Calculated properties

Q: What does HSE06 on r2SCAN geometries give for an O atom (neighbours Ga at 1.81 Å (which has 4 O), In at 2.04 Å (4 O), Zn at 2.40 Å (5 O); 3.43 Å from the defect) at an O vacancy (charge 0; the missing O was bonded to 1 In and 2 Zn; nearest metals In at 2.0 Å, Zn at 2.2 Å, Zn at 2.6 Å, Ga at 3.1 Å and Ga at 3.3 Å) in low-density non-crystalline InGaZnO₄ (mass density 4.75 g/cm³) (remark: such values missed their lab check; a learned potential made the glass; includes a lasting rearrangement of the glass)?
A: The oxygen-17 quadrupolar coupling C_Q is 4.98 MHz and the electric field gradient asymmetry parameter is 0.89.